Computed values

| formula | system | method | remark | result |
|---|---|---|---|---|
| baddeleyite (zirconium oxide) | Cl dopant on an O site paired with a Hf dopant on a Zr site, charge 0, spin 1/2, on the O site with 3 Zr at a mean 2.09 Å, about C1 symmetry, nucleus: Cl with 1 Hf at 2.42 Å, 2 Zr at 2.44 to 2.59 Å and 3 O at 2.65 to 2.70 Å, part of the defect, 2.44 Å from the atom with the most spin | r2SCAN on HSE06 geometries | the sign means little, as η is near 1 | CQ(³⁵Cl) 9.68 MHz |
| h-boron nitride | Mg dopant on a B site paired with a N antisite on the B site, at the measured lattice, charge +2, spin 1/2, about C1 symmetry, nucleus: N with 3 B at 1.43 to 1.45 Å, 2.4 Å from the atom with the most spin | HSE06 | - | ¹⁴N A-tensor eigenvalue of smallest magnitude 4.44 MHz; intermediate-magnitude principal value of the ¹⁴N hyperfine tensor 4.70 MHz; A(¹⁴N) principal value (largest in magnitude) 12.5 MHz; core spin-polarisation contribution to the ¹⁴N Fermi contact term -2.48 MHz |
| beta-gallia | Ir dopant on a Ga site, charge +2, spin 1, on the Ga site with 6 O at a mean 2.00 Å, about Cs symmetry, nucleus: Ga with 6 O at 1.91 to 2.11 Å, 3.13 Å from the atom with the most spin, mean of 2 alike | DD-PBE0 on HSE06 geometries | the isotropic part lacks core polarization | gallium-69 contact hyperfine constant -10.7 MHz; dipolar hyperfine coupling T(⁶⁹Ga) (A∥ = A_iso + 2T) 0.34 MHz |
| hexagonal wurtzite Al0.67Sc0.33N(0001) slab between the Ti-terminated (111) surfaces of two TiN electrodes shorted together | 8 cation planes thick, ordered alloy with zigzag chains of the rarer cation, rock-salt TiN strained to fit the film, abrupt single-domain model, with 1 N removed and 1 O added for each outermost cation at its top interface | LDA on r2SCAN+rVV10 geometries | not checked against measurements; the electrode is strained by up to 5.6% | Eup − E_down per unit area -1.13 J m⁻² |
| formation of Nb(CH3O)4(HCHO) and OH from Nb(CH3O)5 and a free O atom via gas-phase abstraction | - | r2SCAN-D4//ωB97X-D3(BJ) | the same calculation in ωB97M-V missed its lab check on transition metals' reaction enthalpies | reaction enthalpy ΔHr (298 K) -71.2 kJ mol⁻¹ |
| WO3 glass | reaction W-O + H2S → W-SH + H-O of one molecule with one W-O bond, at one 1.7 Å bond picked for a low transition state, with the attacked W bonded to 4 O, and the leaving O to 1 W | r2SCAN+rVV10 | a learned potential made the glass; its cells are open ones, with large voids | calculated gamma-point energy gap of the simulation cell before exposure to the molecule 2.69 eV; calculated band gap Eg of the simulation cell (Γ point, pre-reactive complex) 2.67 eV |
| hydroxylated m-HfO2(-111) surface (OH coverage: 2.3 nm⁻² terminal, 2.3 nm⁻² bridging) | band of the scissor of CH2 bonded to two C (mixed with the antisymmetric deformation of CH3 bonded to C; one mode per cell) at the reacting site after the step O-H* + Si(nPr)Cl3 → O-Si(nPr)Cl2* + HCl, 1.3 nm² cell | rev-vdW-DF2 | such values missed their lab check in r2SCAN+rVV10; the product may have lower forms | harmonic normal-mode frequency 1435 cm⁻¹ |
| amorphous silicon nitride with excess silicon and 13 at.% incorporated H (SiN:H, simulated as Si52N56H16) | one He atom, at one cell's bottleneck, in a ring of 6 Si and 6 N atoms, centred 1.89 Å from the nearest atom of the undisturbed glass, closest contact He to N 2.14 Å, at the transition state | r2SCAN+rVV10 | the glass is a bond-switching model | highest harmonic frequency of the guest (host atoms fixed) 760 cm⁻¹; harmonic wavenumber ν̃ of the 2nd highest guest mode in a rigid glass matrix 490 cm⁻¹ |
| PbF2(111) in the β phase | ligand transfer F* + AlCl(CH3)2 → Cl* + AlF(CH3)2, which hands Cl to a top Pb atom (originally bonded to 7 F), 1.35 nm² cell | rev-vdW-DF2//r2SCAN+rVV10 | not checked against measurements | E(most strongly bound state found) − E(separated reactants) -2.20 eV |
| bilayer of GaSe-type Ga2SSe (S-Ga-Ga-Se from the bottom) in AbbA BccB stacking | sites lettered from the bottom, anions in capitals | HSE06 on r2SCAN+rVV10 geometries | not checked against measurements | calculated VBM–CBM gap 2.59 eV |
| gas-phase dissociative ionization e⁻ + Si(GeH3)(NMe2)3 → Si(GeH3)(NMe2)2 + NMe2⁺ (rearranged) + 2 e⁻ | - | r2SCAN-D4//ωB97X-D3(BJ) | not checked against measurements | 0 K thermochemical limit for the reaction 9.58 eV |
| Ru on the Al site at the Σ3 (111)[1-10] symmetric tilt grain boundary of CsCl-type NiAl | 1.76 solute atoms per nm² | PBEsol + Landauer transport | the same calculation in r2SCAN missed its lab check on pure metals' clean boundaries; may not be converged | ΔγGB (specific resistance change from the clean GB) 0.32 fΩ m²; RA product 0.999 fΩ m²; mean probability of electron backscattering at the interface 52.0 %; areal Landauer conductance 0.5202 ×10¹⁵ S/m² |